According to DFT (r2SCAN), Ti at the coincidence interface of Ru(0001) with Ti-terminated TiN(111) (solute at its lowest-energy site, one per 1.01 nm², with TiN strained 0.3% and 0.3% to fit a 16:13 surface-cell match at 13.9° rotation) (remark: an idealized interface, with no sites tried inside the TiN) has a d_min(Ti-Ru) at the Ti solute of 2.57 Å, a Bader charge of the titanium solute of 1.46 e, an on-site moment of the Ti solute by Hirshfeld population analysis of 0.00 μ_B and a Voronoi cell volume of the Ti solute of 13.8 Å³.